r²SCAN+rVV10 predicts that K2TeS4 (C2/m, No. 12) has an occupation n_3p per S atom of 4.5 and a barycentre of the filled part of the S 3p band referenced to the valence band edge Ev of -3.01 eV.

r²SCAN+U gives CsPuSnI6 (P312, No. 149) an occupation n_5p per Cs atom of 6.0, a barycentre of the filled part of the Cs 5p band referenced to the valence band edge Ev of -7.90 eV, an occupation n_6d per Pu atom of 2.0, an occupation n_5f per Pu atom of 5.3, a barycentre of the filled part of the Pu 5f band referenced to the valence band edge Ev of -1.03 eV and an occupation n_5s per Sn atom of 2.0.

r²SCAN+rVV10 predicts that Nb2PtSe4S2 (C2/m, No. 12) has an occupation n_5d per Pt atom of 8.7, an occupied Pt 5d band centre relative to EF of -3.42 eV, an occupation n_4d per Nb atom of 3.9, an occupation n_4p per Se atom of 4.3, an occupied Se 4p band centre relative to EF of -3.42 eV and an occupation n_3p per S atom of 4.4.

r2SCAN gives HfNiCuIn (F-43m) an occupation n_5d per Hf atom of 3.3, an occupied Hf 5d band centre relative to EF of -2.57 eV, an occupation n_3d per Ni atom of 8.9, an occupied Ni 3d band centre relative to EF of -1.86 eV, an occupation n_3d per Cu atom of 9.7 and an occupied Cu 3d band centre relative to EF of -3.58 eV.

r²SCAN+rVV10 predicts that C12H19Cl3O2 (P2_1, No. 4) has an occupation n_3p per Cl atom of 5.0 and a barycentre of the filled part of the Cl 3p band referenced to the valence band edge Ev of -2.18 eV.

r²SCAN+U gives Li4Cu3MnO8 (R-3m, No. 166) an occupation n_3d per Cu atom of 9.1, an occupied Cu 3d band centre relative to EF of -4.94 eV, an occupation n_3d per Mn atom of 4.8, an occupied Mn 3d band centre relative to EF of -5.05 eV, an occupation n_2p per O atom of 5.1 and an occupied O 2p band centre relative to EF of -3.70 eV.

r²SCAN+U gives Ba3Mn2Ge4O14 (C2, No. 5) an occupation n_5p per Ba atom of 5.9, a barycentre of the filled part of the Ba 5p band referenced to the valence band edge Ev of -11.17 eV, an occupation n_3d per Mn atom of 4.9, a barycentre of the filled part of the Mn 3d band referenced to the valence band edge Ev of -3.26 eV, an occupation n_4s per Ge atom of 0.5 and a barycentre of the filled part of the Ge 4s band referenced to the valence band edge Ev of -8.14 eV.

r²SCAN+rVV10 gives C12H19N3O4 (Pc, No. 7) an occupation n_2p per N atom of 3.2 and a barycentre of the filled part of the N 2p band referenced to the valence band edge Ev of -7.13 eV.

r2SCAN gives Ag2AuGa (Pnma, No. 62) an occupation n_4p per Ga atom of 2.4 and an occupied Ga 4p band centre relative to EF of -3.71 eV.

r²SCAN+rVV10 predicts that PbBAsS4 (P2_1, No. 4) has an occupation n_4p per As atom of 2.6, an occupation n_3p per S atom of 4.4 and a barycentre of the filled part of the S 3p band referenced to the valence band edge Ev of -2.43 eV.

r2SCAN gives Ba2LuO4 (I4/mmm, No. 139) an occupation n_5p per Ba atom of 5.9, an occupied Ba 5p band centre relative to EF of -10.90 eV, an occupation n_5d per Lu atom of 1.5, an occupied Lu 5d band centre relative to EF of -2.32 eV, an occupation n_4f per Lu atom of 13.9 and an occupied Lu 4f band centre relative to EF of -2.14 eV.

r2SCAN predicts that SrGd2Al2O7 (I4/mmm, No. 139) has an occupation n_5d per Gd atom of 1.2, a barycentre of the filled part of the Gd 5d band referenced to the valence band edge Ev of -2.46 eV, an occupation n_4f per Gd atom of 7.1, a barycentre of the filled part of the Gd 4f band referenced to the valence band edge Ev of -2.51 eV, an occupation n_3p per Al atom of 0.7 and a barycentre of the filled part of the Al 3p band referenced to the valence band edge Ev of -3.82 eV.

r²SCAN+U predicts that CaV2O5 (Cmcm, No. 63) has an occupation n_3d per V atom of 3.0, a barycentre of the filled part of the V 3d band referenced to the valence band edge Ev of -3.60 eV, an occupation n_2p per O atom of 4.9 and a barycentre of the filled part of the O 2p band referenced to the valence band edge Ev of -4.00 eV.

r2SCAN predicts that ScGe3 (Pm-3m, No. 221) has an occupation n_3d per Sc atom of 2.0, an occupied Sc 3d band centre relative to EF of -2.92 eV, an occupation n_4s per Ge atom of 1.6, an occupied Ge 4s band centre relative to EF of -8.30 eV, an occupation n_4p per Ge atom of 2.6 and an occupied Ge 4p band centre relative to EF of -4.00 eV.

r²SCAN+rVV10 predicts that C8H18N2NiP2S2 (P2_1/c, No. 14) has an occupation n_2p per N atom of 3.8, a barycentre of the filled part of the N 2p band referenced to the valence band edge Ev of -4.95 eV, an occupation n_1s per H atom of 0.6, a barycentre of the filled part of the H 1s band referenced to the valence band edge Ev of -5.89 eV, an occupation n_3d per Ni atom of 8.7 and a barycentre of the filled part of the Ni 3d band referenced to the valence band edge Ev of -1.50 eV.

r2SCAN gives CaNi4Cu (F-43m) an occupation n_3d per Ni atom of 8.9, an occupied Ni 3d band centre relative to EF of -1.72 eV, an occupation n_3d per Cu atom of 9.8 and an occupied Cu 3d band centre relative to EF of -2.29 eV.

r2SCAN predicts that Sr2Pt3AgGe4 (P-4m2, No. 115) has an occupation n_4p per Ge atom of 3.1 and an occupied Ge 4p band centre relative to EF of -3.36 eV.

r²SCAN+U+rVV10 predicts that manganese(III) oxychloride (MnOCl) (P2_1/m, No. 11) has an occupation n_3d per Mn atom of 5.0, a barycentre of the filled part of the Mn 3d band referenced to the valence band edge Ev of -3.66 eV, an occupation n_2p per O atom of 5.0, a barycentre of the filled part of the O 2p band referenced to the valence band edge Ev of -3.74 eV, an occupation n_3p per Cl atom of 5.5 and a barycentre of the filled part of the Cl 3p band referenced to the valence band edge Ev of -2.21 eV.

r²SCAN+U gives monoclinic Na2Co2TeO6 an occupation n_3d per Co atom of 7.2, a barycentre of the filled part of the Co 3d band referenced to the valence band edge Ev of -2.63 eV, an occupation n_5s per Te atom of 0.7, a barycentre of the filled part of the Te 5s band referenced to the valence band edge Ev of -10.01 eV, an occupation n_5p per Te atom of 1.3 and a barycentre of the filled part of the Te 5p band referenced to the valence band edge Ev of -6.13 eV.

r2SCAN predicts that RaPb2BrF5 (P4/nmm, No. 129) has an occupation n_2p per F atom of 5.7 and a barycentre of the filled part of the F 2p band referenced to the valence band edge Ev of -3.03 eV.

r²SCAN+rVV10 predicts that K3CeNp2Te6 (C2/m, No. 12) has an occupation n_3p per K atom of 6.0, a barycentre of the filled part of the K 3p band referenced to the valence band edge Ev of -14.28 eV, an occupation n_5d per Ce atom of 1.8, an occupation n_4f per Ce atom of 1.2, a barycentre of the filled part of the Ce 4f band referenced to the valence band edge Ev of -0.16 eV and an occupation n_6d per Np atom of 1.9.

r²SCAN+rVV10 predicts that AgTeSe3 (C2/m) has an occupation n_4p per Se atom of 4.3 and an occupied Se 4p band centre relative to EF of -3.60 eV.

r2SCAN predicts that Mg2Pd4Sn3 (C2/m) has an occupation n_4d per Pd atom of 9.5, an occupied Pd 4d band centre relative to EF of -3.55 eV, an occupation n_5s per Sn atom of 1.4, an occupied Sn 5s band centre relative to EF of -8.01 eV, an occupation n_5p per Sn atom of 3.0 and an occupied Sn 5p band centre relative to EF of -3.58 eV.

r2SCAN gives Ti3V3Ir2 (R32, No. 155) an occupation n_3d per Ti atom of 3.0, an occupied Ti 3d band centre relative to EF of -1.76 eV, an occupation n_3d per V atom of 3.9, an occupied V 3d band centre relative to EF of -1.61 eV, an occupation n_5d per Ir atom of 7.9 and an occupied Ir 5d band centre relative to EF of -3.51 eV.